Computed values

Task: estimate the DFT-r2SCAN result for Ba₂SrY₂Cu₂PtO₁₀ [C2/m] (temperature: 300 K).
Answer: Λ_median of heat-carrying phonons 22 nm, thermal-conductivity-weighted median phonon group velocity 2.4 km/s and median relaxation time τ of the heat carriers 8.8 ps

Q: What does r²SCAN+rVV10 give for ordered ZnTe₀.₅Se₀.₅ [P4̄m2] (temperature: 600 K)?
A: The Λ_median of heat-carrying phonons is 70 nm, the thermal-conductivity-weighted median phonon group velocity is 2.1 km/s and the median relaxation time τ of the heat carriers is 30 ps.

Q: What does DFT-r2SCAN give for alpha-Li₂MnSnS₄ (temperature: 300 K)?
A: The Λ_median of heat-carrying phonons is 94 nm, the thermal-conductivity-weighted median phonon group velocity is 2.1 km/s and the median relaxation time τ of the heat carriers is 42 ps.

Task: estimate the r²SCAN+U result for CuCo₃(PO₄)₄ [Pm] (temperature: 300 K).
Answer: Λ_median of heat-carrying phonons 17 nm, thermal-conductivity-weighted median phonon group velocity 3.0 km/s and median relaxation time τ of the heat carriers 4.6 ps

Task: estimate the r²SCAN+U result for NiVO₄ [C2/m] (temperature: 600 K).
Answer: Λ_median of heat-carrying phonons 19 nm, thermal-conductivity-weighted median phonon group velocity 3.6 km/s and median relaxation time τ of the heat carriers 4.8 ps

Task: estimate the DFT-r2SCAN result for YBO₃ [R3̄c] (temperature: 600 K).
Answer: Λ_median of heat-carrying phonons 6.7 nm, thermal-conductivity-weighted median phonon group velocity 3.3 km/s and median relaxation time τ of the heat carriers 2.0 ps

Task: estimate the DFT-r2SCAN result for AgGaSiS4 [I-4] (at 600 K).
Answer: Λ_median of heat-carrying phonons 30 nm, thermal-conductivity-weighted median phonon group velocity 2.2 km/s and median relaxation time τ of the heat carriers 13 ps

Task: estimate the DFT-r2SCAN result for SrAl4Sb2O12 [I4/m] (at 300 K).
Answer: Λ_median of heat-carrying phonons 23 nm, thermal-conductivity-weighted median phonon group velocity 3.1 km/s and median relaxation time τ of the heat carriers 8.1 ps